crystal; space group; system; functional; remark; result
C15 ZrFe2; Fd-3m, #227; tantalum dopant on a zirconium site (Ta_Zr), 12.5% Ta doping; PBEsol; -; "DOS near E_F (about ±0.4 eV) 0.985 states/eV per atom; spin polarization ratio near the Fermi energy -14.85 %; total magnetization of the cell 23.7 μ_B; maximum local spin moment 1.739 μ_B"
NiAs-type CrTe; P63/mmc; Br substituting for Te, 16.7% Br; SCAN; -; "DOS near E_F (about ±0.4 eV) 0.359 states/eV per atom; spin polarization ratio near the Fermi energy 98.71 %; total magnetization of the cell 25 μ_B; maximum local spin moment 4.060 μ_B"
α-nickel(II) sulfide; P63/mmc, #194; -; PBE; -; DOS near E_F (about ±0.4 eV) 0.706 states/eV per atom
Sn4S5Te2Se; -; isolated sheet; PBE; -; "DOS near E_F (about ±0.4 eV) 0.163 states/eV per atom; enthalpy of mixing from the two-dimensional end members Sn4S5Se3 and Sn4S5Te3 of the same structure type 8.852 meV per atom"
pyrite-type palladium disulfide; -; -; PBEsol; doubtful: the average over energy may be far from the value at the Fermi level itself, and can even change the other way; DOS near E_F (about ±0.4 eV) 0.558 states/eV per atom
In7Bi; P-6m2, #187; lead dopant on an indium site (Pb_In) (site 3 of 3), 7.14% Pb doping; PBEsol; doubtful: the k-mesh, or the interpolation on it, may be too coarse; DOS near E_F (about ±0.4 eV) 0.457 states/eV per atom
TiHf2NbO8; C2/m, #12; -; PBEsol; doubtful; DOS near E_F (about ±0.4 eV) 0.342 states/eV per atom
CuAl2SiN4; P-6m2; -; RPBE; -; DOS near E_F (about ±0.4 eV) 0.173 states/eV per atom
spinel copper cobalt sulfide; -; silicon dopant on a cobalt site (Si_Co), 25% Si doping; r2SCAN; -; DOS near E_F (about ±0.4 eV) 0.408 states/eV per atom
SnPbSi4C5Ge; Cm, #8; -; PBEsol; -; DOS near E_F (about ±0.4 eV) 0.135 states/eV per atom
Nb4VC2N3; P-6m2; Ti substituting for V, 1 in 4; PBE; -; "DOS near E_F (about ±0.4 eV) 0.489 states/eV per atom; spin polarization ratio near the Fermi energy -0.03 %; total magnetization of the cell 0.630 μ_B; maximum local spin moment 0.094 μ_B"
Ti2Pt2GeSi; Pmn21, #31; aluminum dopant on a silicon site (Al_Si), substituted fraction x = 1/4; r2SCAN; -; DOS near E_F (about ±0.4 eV) 0.476 states/eV per atom
gold; Im-3m, #229; -; SCAN; -; DOS near E_F (about ±0.4 eV) 0.266 states/eV per atom
Pd4Ga19Pb; P4/m; -; RPBE; doubtful; DOS near E_F (about ±0.4 eV) 0.257 states/eV per atom
CuAu-type NaBi; -; germanium dopant on a bismuth site (Ge_Bi), substituted fraction x = 1/16; PBEsol; -; DOS near E_F (about ±0.4 eV) 0.362 states/eV per atom
gamma-MoC; P-6m2; W substituting for Mo, 1 in 18; vdW-DF; -; DOS near E_F (about ±0.4 eV) 0.220 states/eV per atom
TaWS4; P-6m2, #187; iron dopant on a tungsten site (Fe_W), substituted fraction x = 1/4; PBE+D3(BJ); -; "DOS near E_F (about ±0.4 eV) 0.472 states/eV per atom; spin polarization ratio near the Fermi energy 17.85 %; total magnetization of the cell 1.615 μ_B; maximum local spin moment 1.412 μ_B"
Si4C3Ge; Amm2, #38; -; r2SCAN; -; DOS near E_F (about ±0.4 eV) 0.098 states/eV per atom
GeSi8C3; P3m1, #156; neutral silicon vacancy defect (Vac_Si) (site 8 of 8), supercell size: 36 atoms; GFN1-xTB (tight binding); -; DOS near E_F (about ±0.4 eV) 0.189 states/eV per atom
NbSSe; P-3m1, #164; tungsten dopant on a niobium site (W_Nb), substituted fraction x = 1/8; rev-vdW-DF2; doubtful; DOS near E_F (about ±0.4 eV) 0.635 states/eV per atom
tetragonal Pt3Al; P4/mbm, #127; nickel dopant on a platinum site (Ni_Pt) (site 1 of 3), substituted fraction x = 1/24; LAK; -; DOS near E_F (about ±0.4 eV) 0.520 states/eV per atom
HfTiSi4; Amm2, #38; -; AM05; -; DOS near E_F (about ±0.4 eV) 0.277 states/eV per atom
Nb3Co8; C2/m, #12; -; PBE; -; "DOS near E_F (about ±0.4 eV) 1.168 states/eV per atom; spin polarization ratio near the Fermi energy -39.82 %; maximum local spin moment 0.981 μ_B"
NbMoS4; P-6m2, #187; neutral oxygen interstitial (O_i), supercell size: 24 atoms; PBE+D3(BJ); -; DOS near E_F (about ±0.4 eV) 0.217 states/eV per atom